Calculated properties

At the r²SCAN level, the (0 1 1) surface of PdNi3Si4 in No. 11 (non-spin-polarized) shows an E_surf of 1.7 J/m^2.

According to r²SCAN, the (110) surface of BaPt5Si2 in Immm has an E_surf of 1.1 J/m^2.